Calculated properties

We ran HSE06 at r2SCAN's lattice on C on As's site next to Te on As's site in zinc-blende AlAs (space group F-43m) (charge 0, Cs symmetry, local vibrational mode: the 2nd highest of 13 found about its light atoms) (remark: further local modes may be missing) and found that its harmonic vibrational frequency (64-site supercell, single k-point) is 625 cm⁻¹.
We ran optB88-vdW//rev-vdW-DF2 on the reaction 21/5 Ti5Si3(s) + SiH3CH3(g) → 17/5 Ti5Si4(s) + 3 TiH2(s) + TiC(s) (remark: not checked against measurements) and found that its ΔE_elec of reaction is -4.53 eV, its Gibbs free energy change at 200 °C for gaseous reactants and products each at 1 bar is -3.40 eV, its Gibbs free energy change at 300 °C for gaseous reactants and products each at 1 bar is -3.14 eV and its Gibbs free energy change at 400 °C for gaseous reactants and products each at 1 bar is -2.87 eV.
When interstitial O near the interface of SiO2 on the polar faces of 4H-SiC (0.4 Å into the amorphous SiO2 from interface 2, the C face, (000-1), of 4H-SiC against SiO2, bonded to 1 C + 1 Si at charge +1, bonded to 3 Si at charge -2) is calculated with HISS (remark: one site in one model; shallow levels aren't counted), the energetically favored charge state across the whole 4H-SiC bandgap is 0.00 e.
When the reaction Cu(hfac)(cod)* → Cu(hfac)* + cod* on Al-terminated θ-CuAl2(001) precovered with 15.9 Al per nm² (1.83 nm² cell, cod: 1,5-cyclooctadiene, hfac: hexafluoroacetylacetonate) is calculated with harmonic transition-state theory on optB88-vdW//rev-vdW-DF2 (remark: the same calculation in rev-vdW-DF2 missed its lab check on clean surfaces' barriers; the saddle has no imaginary mode on a rigid slab; the surface itself rearranges; may be too fast, as any rise to the separated fragments isn't counted), the log10 of the reactive sticking coefficient at 300 °C is 0.0.
When a self-supporting (101)-cut sheet of tetragonal anatase (I41/amd) TiO2 made up of 6 layers of cations (2×1 cell, bare, 2 In on Ti sites and 1 O vacancy per 39 Å² cell, dopants in the middle layers) is calculated with one-shot HSE06 on r2SCAN+rVV10 orbitals and geometries (remark: not checked against measurements), the solution energy (taking up bixbyite In2O3 and giving off rutile TiO2) is 1.356 eV per In.
When the reaction Rh(acac)(cod)* → Rh(cyclo[CCH2CH2CHCHCH2CH2CH])(acac)* + H* on Rh(211) precovered with 5.6 CH3 per nm² (1.78 nm² cell, acac: acetylacetonate, cod: 1,5-cyclooctadiene) is calculated with rev-vdW-DF2 (remark: this method missed its lab check on clean surfaces' barriers; the clean surface was searched harder than the layer; it binds differently on the clean surface), the ΔETS relative to the clean surface (gas-phase reference for both) is 2.67 eV.
We ran LAK with a full core hole on r2SCAN geometries on an O atom (of a hydroxyl; neighbours Zn at 2.00 Å (which has 5 O), In at 2.18 Å (6 O), In at 2.25 Å (6 O); H at 1.007 Å; 1.01 Å from the defect) at interstitial H (charge +1; as a hydroxyl; nearest metals Ga at 2.4 Å, In at 2.5 Å, Zn at 2.6 Å, In at 2.6 Å and Zn at 3.0 Å) in amorphous In-Ga-Zn oxide (In:Ga:Zn = 2:1:1) (1 eV broadening, energy scale calibrated to ZnO's measured peak) (remark: such values missed their lab check; a learned potential made the glass) and found that its O K-edge absorption threshold (taken at a cross-section of 0.25 Mb) is 533.61 eV, its O K-edge XAS intensity-weighted average energy (IWAE, 528–548 eV) is 539.60 eV and its X-ray energy at which the O K-edge absorption has its only peak is 539.2 eV.
We ran DD-PBE0 on HSE06 geometries on N on O's site next to S on O's site in alpha-quartz SiO2 (space group P3221) (charge 0, spin 1/2, about C1 symmetry, nucleus: Si with 3 O at 1.61 to 1.62 Å and 1 N at 1.69 Å, 1.69 Å from the atom with the most spin) and found that its site spin magnetisation (Voronoi-cell integration) is 0.008 electrons.
We ran r2SCAN+rVV10 on rescaled r2SCAN geometries on the V_Si–P complex in VSi2 (space group P6_222) (P adjacent to 5 V and 9 Si, including the cost of creating the vacancy, PH3 as P source with H2 as by-product, elemental reservoir for the removed Si) (remark: not checked against measurements) and found that its solution energy E_sol excluding zero-point energy is -0.24 eV and its solution energy E_sol with r²SCAN ZPE is -0.43 eV.
When Ru(Sn) in tetragonal rutile SnO2 (charge 0, spin 1, about D2h symmetry, nucleus: O with 3 Sn at 2.06 to 2.07 Å, 4.25 Å from the atom with the most spin, mean of 8 alike) is calculated with DFT-HSE06, the ¹⁷O isotropic hyperfine coupling constant is -0.69 MHz, the anisotropic ¹⁷O hyperfine coupling constant b (A∥ = a + 2b) is -0.31 MHz, the CQ(¹⁷O) is 6.65 MHz, the EFG asymmetry parameter η is 0.14, the site spin magnetisation (Voronoi-cell integration) is 0.002 electrons and the integrated p spin density inside the atomic PAW sphere is 0.002 electrons.
We ran DFT-r2SCAN on a Si dangling bond with N_3 back-bonding and an added H, near the Si3N4/Al0.25Ga0.75N interface on the polar faces (5.1 Å inside the a-Si3N4 layer, measured from interface 2 with the N-face (000-1) of Al0.25Ga0.75N) (remark: one site in one model; a lower structure may be missing; a form with H as a separate proton is probably lower; not checked against measurements) and found that its dissociation energy for release of a free H atom, defect charge q = 0 in both initial and final states is 4.02 eV and its binding energy relative to an isolated H atom (positive if bound) with the Fermi level at the valence band maximum of Al0.25Ga0.75N is 2.81 eV.
When the ligand transfer O* + BF3 → O-BF2* + F*, which hands F to a top Ga atom (originally bonded to 3 O) on Ga2O3(010) (β phase, bare surface) (1.37 nm² surface cell) is calculated with r2SCAN+rVV10 (remark: not checked against measurements; the surface is metastable, as it has a lower form), the initial-state adsorption energy E_ads (negative values indicate binding) is -2.54 eV and the ΔE from the separated reactants to the product is -2.81 eV.
When Mo(PF3)2* → Mo(PF3)* + PF3* on Si-terminated Mo5Si3(110) is calculated with optB88-vdW//rev-vdW-DF2 (remark: this method puts whole depositions too far uphill; a ligand is bound by another atom than usual), the surface reaction energy ΔE, each adsorbate in its own cell is 0.39 eV.
When interstitial-type Ga defect near the boundary of non-crystalline HfO2 on non-crystalline InGaZn4O7 (1.0 Å into the amorphous InGaZn4O7 from interface 2, bonded to 5 O at charge +3) is calculated with TASK (remark: one site in one model; shallow levels aren't counted; includes a wider rearrangement of the stack; the defect moves or rebonds away from this site), the stable defect charge from VBM to CBM of amorphous InGaZn4O7 is 3 e.
We ran rev-vdW-DF2 on CH3CHOH on the Ru(0001) surface at a 2,3-dimethyl-1,3-butadiene precoverage of 1.3 molecules nm⁻² (1.59 nm² cell, dmbd: 2,3-dimethylbutadiene) (remark: this method missed its lab check on clean surfaces; the clean surface's cell may differ in width) and found that its ΔE_ads relative to the clean surface (positive = weaker adsorption) is 0.15 eV.
When (CH3)2NNH2 adsorbed on (110)-oriented Mo precovered with ethylbenzene at 1.7 × 10¹⁴ molecules/cm² (1.75 nm² cell, PhEt: ethylbenzene) is calculated with optB88-vdW//rev-vdW-DF2 (remark: the same calculation in rev-vdW-DF2 missed its lab check on clean surfaces; the search may have missed a lower arrangement of the layer; the clean surface's cell may differ in width), the ΔE_ads relative to the clean surface (positive = weaker adsorption) is 0.42 eV.
We ran PBEsol ΔSCF on HSE06 geometries on an O atom (bonded to 2 Ga at 1.85 to 1.90 Å and 1 Al at 1.89 Å; 1.9 Å from the defect's centre; 0.1 Å into the amorphous Al2O3 from the interface) at a Ga dangling bond (backed by two As and one O) (charge +1; 1.1 Å into the GaAs from the interface) in a stack of Al2O3/Ga-terminated GaAs(001) (remark: atoms' shifts narrowly missed their lab check; one small model of the interface) and found that its O 1s core-electron binding energy shift (ΔCEBE), zeroed at the interior average of the amorphous Al2O3 film without the defect is -0.47 eV, its initial-state (IS) core-level shift ΔEIS of O 1s, with the mean binding energy inside the defect-free amorphous Al2O3 taken as zero is 0.85 eV and its ΔBE(O 1s), final-state component, w.r.t. avg. BE inside defect-free a-Al2O3 is -1.32 eV.
When In2O3 in the Ia-3 structure with 2.08% substitution of O by Se (9.5×10²⁰ cm⁻³) (neutral dopants in a periodic supercell, undoped r2SCAN lattice parameters, without SOC) is calculated with HSE06 on r2SCAN geometries (remark: not checked against measurements), the impurity potential seen by electrons 1.21 eV from EC at a crystal momentum transfer of 0.62 Å⁻¹ (rms matrix element × V_cell) is 20 eV Å³.
We ran r2SCAN-D4//ωB97X-D3(BJ) on the gas-phase ion-pair formation e⁻ + Mo(CO)5(py) → Mo(CO)4(py)⁻ + CO⁺ + e⁻ (py: pyridine) (remark: not checked against measurements) and found that its thermochemical threshold at 0 K is 14.04 eV.
When the recoil ejection of TiO from the surface of initially bare TiN(100), then modified (N replaced by O: 11.2 per nm²) (kick along the outward normal to the group TiO as a whole with ligands that it shared with its neighbours, which has 4 Ti-O and 3 O-Ti bonds to the surface and whose Ti lies 0.88 Å below the highest atom, 0.71 nm² cell at 0 K) is calculated with RPBE on r2SCAN geometries (remark: not checked against measurements), the single-point removal energy of neutral TiO with no geometry optimization is 7.62 eV.
When dissociation of adsorbed SiCl4 into SiCl3* and Cl* on Si-terminated MoSi2(112) (tetragonal phase) bearing 1.8 C6H6 per nm² (surface cell area 1.65 nm²) is calculated with harmonic transition-state theory on RPBE//rev-vdW-DF2 (remark: may be too fast, as any rise to the separated fragments isn't counted; the reactant is unbound in this method, so this means little), the base-10 logarithm of the forward reaction rate constant in s⁻¹ at 200 °C is 0.6, the base-10 logarithm of the forward reaction rate constant in s⁻¹ at 300 °C is 2.6 and the base-10 logarithm of the forward reaction rate constant in s⁻¹ at 400 °C is 4.1.
We ran RPBE//rev-vdW-DF2 on the reaction Ni(CH3N(CH3)CH2CHN(CH3)CH3)* → Ni* + CH3N(CH3)CH2CHN(CH3)CH3* on Al-terminated NiAl(100) and found that its forward activation barrier from the adsorbed reactant is 1.16 eV.
When H2SO5(aq) oxidation of the Si–C bond of the SiC or SiCO cluster model SiF3–CH2SiH3 (3 extra waters included explicitly, relative to the preassociated etchant at 1 M, multistep oxidation path) is calculated with LC-ωPBE-D3(BJ)/SMD//B3LYP-D4 (remark: this method missed its lab check), the relative Gibbs energy of the pre-reactive complex (25 °C, separated reactants as zero) is 25.6 kJ mol⁻¹, the ΔG(INT) vs. separated reactants (adduct, 25 °C) is 63.3 kJ mol⁻¹, the G(TS2) − G(separated reactants), C–O forming, Si–C breaking, O–O breaking, H transfer, 25 °C is 167.2 kJ mol⁻¹ and the free energy of the product complex with respect to the isolated reactants at 25 °C is -294.6 kJ mol⁻¹.
We ran r2SCAN on r2SCAN+rVV10 geometries on intact adsorbed EtOH on bare amorphous HfO2 (coverage 0.84 per nm²) (remark: one small patch, and a learned potential made the glass; at best metastable, as a reacted form is lower) and found that its adsorbate-induced vacuum level shift relative to the adsorbate-free surface is -0.50 eV.